Computed values

the oxidative attack of aqueous peroxyacetic acid on the Si–Ge bond of the Si(OSiH3)2(GeH3)-GeH3 cluster used to model SiGe below its native oxide (3 additional explicit water molecules, 1 M etchant, stepwise oxidation) was studied in B3LYP-D4/C-PCM (remark: this method missed its lab check; ωB97M-V's barriers for Ge and SiGe are far above those from measured etch rates), where its ΔG at 25 °C from the lower to the upper of the two points defining the ωB97M-V barrier equals 73.4 kJ/mol.
Within B3LYP-D4/C-PCM, the breaking of the Ge-Sn bond in a cluster model of GeSn, GeH3-SnH3, on reaction with HF2⁻ in the aqueous phase (microsolvated by 3 additional H2O, c(etchant) = 1 mol/L, direct path without an adduct) (remark: this method missed its lab check) is found to have a ΔG at 25 °C from the lower to the upper of the two points defining the ωB97M-V barrier of 134.7 kJ/mol.
the breaking of the Si–H bond in SiH3-H by aqueous OH⁻ (3 additional explicit H₂O, etchant at 1 mol L⁻¹, associative reaction path) was studied in B3LYP-D4/C-PCM (remark: this method missed its lab check), where its ΔG at 25 °C from the lower to the upper of the two points defining the ωB97M-V barrier equals 90.6 kJ/mol.
Within B3LYP-D4/C-PCM, the aqueous cleavage of the Si-Si bond of SiH2(SiH3)-SiH3 (a cluster model of silicon) by water (helped by HF) (3 further explicit waters, etchant at 1 mol/L, direct path with no adduct) (remark: this method missed its lab check) is found to have a ΔG at 25 °C from the lower to the upper of the two points defining the ωB97M-V barrier of 155.9 kJ/mol.
Within B3LYP-D4/C-PCM, aqueous-phase scission of the silicon–oxygen bond in Si(OH)3-OSiH3 (a molecular model for SiO2) by HF (2 additional explicit H₂O, etchant at 1 mol L⁻¹, associative reaction path) (remark: this method missed its lab check) is found to have a ΔG at 25 °C from the lower to the upper of the two points defining the ωB97M-V barrier of 71.5 kJ/mol.
Within B3LYP-D4/C-PCM, the cleavage of the Si-N bond in Si(NH2)2(OH)-N(SiH3)2 (a Si3N4 model cluster) by aqueous F⁻ (3 additional explicit H₂O, etchant at 1 mol L⁻¹, associative reaction path) (remark: this method missed its lab check; ωB97M-V's Si-N barriers are far below those from measured etch rates) is found to have a ΔG at 25 °C from the lower to the upper of the two points defining the ωB97M-V barrier of 100.1 kJ/mol.
Within B3LYP-D4/C-PCM, the aqueous oxidation of the Si-Si bond of Si(SiH3)F2-SiH3 (a cluster model of silicon) by peracetic acid with HF (+3 explicit H2O, [preassociated etchant] = 1 M, stepwise oxidation) (remark: this method missed its lab check) is found to have a ΔG at 25 °C from the lower to the upper of the two points defining the ωB97M-V barrier of 47.4 kJ/mol.
the aqueous cleavage of the Si-H bond of Si-H at a corner of a ten-atom cage cut from silicon and capped with H, as on a (111) face (a cluster model of silicon) by OH⁻ (3 additional explicit H₂O, etchant at 1 mol L⁻¹, associative reaction path) was studied in B3LYP-D4/C-PCM (remark: this method missed its lab check), where its ΔG at 25 °C from the lower to the upper of the two points defining the ωB97M-V barrier equals 108.3 kJ/mol.
Within B3LYP-D4/C-PCM, the breaking of the In-N bond in a cluster model of InN, In(OH)F(H2O)-NHIn(OH)2(H2O), on reaction with HF2⁻ in the aqueous phase (plus 3 explicit H2O, etchant conc. 1 M, route beginning with attachment of the incoming group to the metal) (remark: this method missed its lab check; the metal has fewer neighbors than in many solids, so may react far more easily than its film; the metal may hold too few waters; ωB97M-V's barriers on metals are below measured ones; forms with a further bridge, which can be much lower, were left out) is found to have a ΔG at 25 °C from the lower to the upper of the two points defining the ωB97M-V barrier of 74.4 kJ/mol.
NH3-induced Ge-Ge bond breaking in Ge(GeH3)(OH)2-GeH3 (a germanium cluster model) in water (microsolvated by 3 additional H2O, c(etchant) = 1 mol/L, direct path without an adduct) was studied in B3LYP-D4/C-PCM (remark: this method missed its lab check; ωB97M-V's barriers for Ge and SiGe are far above those from measured etch rates), where its ΔG at 25 °C from the lower to the upper of the two points defining the ωB97M-V barrier equals 126.4 kJ/mol.
Within B3LYP-D4/C-PCM, the aqueous cleavage of the Si-O bond of SiF3-OSiH3 (a cluster model of SiO2) by H2PO4⁻ (3 further explicit waters, etchant at 1 mol/L, associative path) (remark: this method missed its lab check) is found to have a ΔG at 25 °C from the lower to the upper of the two points defining the ωB97M-V barrier of 34.6 kJ/mol.
aqueous F⁻ attack on cluster-modeled low-k organosilicate (SiF3-CH3) with Si-C bond rupture (2 additional explicit H₂O, etchant at 1 mol L⁻¹, associative reaction path) was studied in B3LYP-D4/C-PCM (remark: this method missed its lab check), where its ΔG at 25 °C from the lower to the upper of the two points defining the ωB97M-V barrier equals 144.0 kJ/mol.
the aqueous cleavage of the In-N bond of In(OH)2(H2O)-NH2 (a cluster model of InN) by water (3 further explicit waters, in pure water, hydrolysis) was studied in B3LYP-D4/C-PCM (remark: this method missed its lab check; the metal has fewer neighbors than in many solids, so may react far more easily than its film; the metal may hold too few waters; ωB97M-V's barriers on metals are below measured ones), where its ΔG at 25 °C from the lower to the upper of the two points defining the ωB97M-V barrier equals 40.3 kJ/mol.
the aqueous cleavage of the Si-O bond of Si(OH)F2-OSiH3 (a cluster model of SiO2) by water (helped by F⁻) (3 further explicit waters, etchant at 1 mol/L, associative path) was studied in B3LYP-D4/C-PCM (remark: this method missed its lab check), where its ΔG at 25 °C from the lower to the upper of the two points defining the ωB97M-V barrier equals 45.9 kJ/mol.
Within B3LYP-D4/C-PCM, the aqueous cleavage of the Si-O bond of Si(CH3)3-OSi(OH)3 (a cluster model of a silylated oxide or low-k film) by NH2OH (by its O) (microsolvated by 3 additional H2O, c(etchant) = 1 mol/L, direct path without an adduct) (remark: this method missed its lab check; a lower path may exist) is found to have a ΔG at 25 °C from the lower to the upper of the two points defining the ωB97M-V barrier of 125.0 kJ/mol.
Within B3LYP-D4/C-PCM, the aqueous cleavage of the Si-Si bond of Si(OH)3-SiH3 (a cluster model of silicon) by HF2⁻ (4 further explicit waters, etchant at 1 mol/L, associative path) (remark: this method missed its lab check) is found to have a ΔG at 25 °C from the lower to the upper of the two points defining the ωB97M-V barrier of 69.4 kJ/mol.